Calculated properties

SnTl2Cl6 in Fm-3m, #225, keeping the K2SnCl6 lattice
functional: r²SCAN
electron band mass: 0.48 m0

TaSc3O7 in C2221, #20, biaxial ε∥ = -1%, (001) plane
functional: revTPSS
electron band mass: 1.37 m0

Al2PbB2O7 in R32, #155
functional: r²SCAN+rVV10
remark: doubtful
electron band mass: 1.70 m0

palmierite-type Sr3P2O8, uniaxially strained by +1% along [11-20]
functional: LAK
electron band mass: 0.46 m0

SnCdMgGeO6 in R3, #146
functional: GGA-PBEsol
electron band mass: 0.24 m0

Sn3SiO8 in Immm, +2.25% biaxial strain in the (001) plane
functional: rSCAN
electron band mass: 0.22 m0

cubic pyrochlore Y2Ge2O7, uniaxially strained by +1.2% along [111]
functional: r²SCAN
electron band mass: 0.33 m0

cubic As2O3
functional: DFT-LDA
electron band mass: 0.74 m0

GaInS3 in C2/m, #12, biaxial ε∥ = +0.5%, (001) plane
functional: rev-vdW-DF2
electron band mass: 0.11 m0

Sr2NaAsI2 in P-6m2, #187
functional: rSCAN
electron band mass: 0.25 m0

SnGe2Si3N8 in Pm
functional: GGA-PBEsol
electron band mass: 0.35 m0

Ga2ZnSe4 in I-4, #82, keeping the CdGa2Se4 lattice
functional: GGA-PBE
electron band mass: 0.13 m0

In2GaAlSb4 in Pmm2
functional: PBE+D3
electron band mass: 0.03 m0

Hf2SrCaO6 in P4/mmm, #123
functional: GGA-PBEsol
electron band mass: 0.47 m0

GeTi3O8 in P312, #149, uniaxially strained by -1.5% along [0001]
functional: r²SCAN
electron band mass: 1.60 m0

AlSc3B2N6 in Cm, #8, under an applied pressure of 5 GPa
functional: GGA-PBE
electron band mass: 1.90 m0

CdSnSi2O6 in C2/c, +1.2% biaxial strain in the (001) plane
functional: GGA-PBEsol
electron band mass: 1.88 m0

YInScN3 in P-3m1, #164, biaxial ε∥ = +1.5%, (0001) plane
functional: GGA-PBE
electron band mass: 0.37 m0

Ni2MgO3 in P-3m1, #164
functional: WC
electron band mass: 1.09 m0

SnGeSi2O8 in P1, #1, uniaxial ε_[001] = +1.5%, ε⊥ = 0
functional: GGA-PBE
electron band mass: 0.73 m0

BeSrS4 in P21/c, #14
functional: GGA-PBE
remark: doubtful
electron band mass: 0.40 m0

Sc2GeSb2Te7 in P-3m1
functional: vdW-DF-C09
remark: doubtful: the gap is so narrow that the bands may be inverted
electron band mass: 0.64 m0

SnAg3P7 in P21/m, #11, biaxial ε∥ = +3%, (001) plane
functional: GGA-PBEsol
electron band mass: 0.29 m0

TiZnLa2O6 in R-3, #148, biaxial ε∥ = -2%, (0001) plane
functional: GGA-PBEsol
remark: doubtful
electron band mass: 3.04 m0